First-principles data

| Crystal | Symmetry | Method | Result |
|---|---|---|---|
| Pb2PoS | R-3m | HSE06 | calculated minimum direct band gap 0.73 eV |
| NiVO3 | Cc | r²SCAN+U | cell volume per atom 9.8 A^3/atom |